Formula, Case, Theory, Remark, Smallest-magnitude principal value of the ¹¹⁹Sn hyperfine tensor [MHz], ¹¹⁹Sn hyperfine A-tensor eigenvalue with the second-largest absolute value [MHz], Largest-magnitude ¹¹⁹Sn A-tensor principal component [MHz]
cassiterite (tin dioxide), "Ag_Sn, charge 0, spin 1/2, about C2h symmetry, nucleus: Sn with 6 O at 2.02 to 2.07 Å, 3.74 Å from the atom with the most spin, mean of 2 alike", HSE06 hybrid DFT, the isotropic part lacks core polarization, 75.7, 87.7, 89.2